First-principles data

Compound, System, Method, Remark, Estimated final outward KE of escaped HfCl4 following a recoil of 6.744 eV [eV]
initially bare amorphous HfO2 surface modified by 7.5 added HCl per nm², "recoil ejection of HfCl4 from the surface, outward-normal kick to the whole HfCl4 group incl. shared ligands, 2 Hf-Cl and 2 Cl-Hf bonds to the surface, Hf 2.09 Å below the highest atom, 1.19 nm² cell, 0 K", r2SCAN molecular dynamics, not checked against measurements; a learned potential made the glass, 2.94